r²SCAN+DMFT at 600 K with a fixed double counting, paramagnetic gives L21 Fe2TiAl a calculated paramagnetic-phase band gap from dynamical mean-field theory of 0.0 eV, a mass enhancement m*/m from DFT+DMFT of 1.44, a linear specific-heat coefficient γ (DMFT, per f.u.) of 16.1 mJ/(mol K²), a largest instantaneous local magnetic moment along one axis from DMFT of 1.67 μB and a DMFT local moment m_loc on long timescales of 0.35 μB. PBEsol+DMFT at 600 K with a fixed double counting, paramagnetic predicts that Nb4GaC2 in P63/mmc (double counting: fixed, bands: pbesol, kelvin: 600) has a calculated paramagnetic-phase band gap from dynamical mean-field theory of 0.0 eV, a mass enhancement m*/m from DFT+DMFT of 1.09, a linear specific-heat coefficient γ (DMFT, per f.u.) of 6.0 mJ/(mol K²), a max. long-lived local moment mz (DMFT, PM phase) of 0.08 μB and a largest instantaneous local magnetic moment along one axis from DMFT of 1.70 μB.